K₂(H₆TeO₆)(SeO₄) (potassium selenate tellurate) [C2/c, #15] by HSE06 -> calculated least direct gap 5.78 eV, calculated band gap with spin-orbit coupling 5.71 eV, calculated least direct gap with spin-orbit coupling 5.78 eV
RbSi2O4(OH) [Pna21] by HSE06 -> calculated least direct gap 6.72 eV, calculated band gap with spin-orbit coupling 6.72 eV
TlTa₃O₆(SeO₃)₂ [P-3m1, #164] by HSE06 -> calculated least direct gap 4.19 eV, calculated band gap with spin-orbit coupling 4.11 eV, calculated least direct gap with spin-orbit coupling 4.11 eV
CoTi₄(PO₄)₆ [R-3, #148] by HSE06 -> calculated least direct gap 4.33 eV
CeMg4N4 [C2/m] by HSE06 -> calculated least direct gap 2.60 eV, calculated band gap with spin-orbit coupling 2.23 eV
wadeite (K₂ZrSi₃O₉) by HSE06 -> calculated least direct gap 6.85 eV, calculated band gap with spin-orbit coupling 6.68 eV
Mg₃Te₂Se [Cc, #9] by HSE06 -> calculated least direct gap 3.20 eV, calculated band gap with spin-orbit coupling 2.98 eV, calculated least direct gap with spin-orbit coupling 2.98 eV
C₉H₇N₃ [P-1, #2] by HSE06 -> calculated least direct gap 2.87 eV, calculated band gap with spin-orbit coupling 2.62 eV
K2LiSbO4 [I-4] by HSE06 -> calculated least direct gap 4.66 eV, calculated band gap with spin-orbit coupling 4.66 eV, calculated least direct gap with spin-orbit coupling 4.66 eV
SrCeVO4 [I4mm] by r²SCAN+U -> calculated least direct gap 0.43 eV
Na₃TbDy₂O₆ [C2/m, #12] by HSE06 (remark: 4f levels left out) -> calculated least direct gap 5.82 eV
Cu3(SeO3)2I2 [C2/m] by HSE06 -> calculated least direct gap 2.31 eV, calculated band gap with spin-orbit coupling 2.02 eV
Na₃Y₃MnS₈ [R-3m, #166] by HSE06 -> calculated least direct gap 1.44 eV
C₁₁H₁₅N₅OS₂ [P-1, #2] by HSE06 -> calculated least direct gap 4.52 eV, calculated band gap with spin-orbit coupling 4.52 eV
Tl₂HgZrCl₆ [R3, #146] by r²SCAN+rVV10 -> calculated least direct gap 3.24 eV, calculated band gap with spin-orbit coupling 3.18 eV
NaBa₂CuH₆ [Fm-3m, #225] by HSE06 -> calculated least direct gap 1.69 eV, calculated band gap with spin-orbit coupling 1.69 eV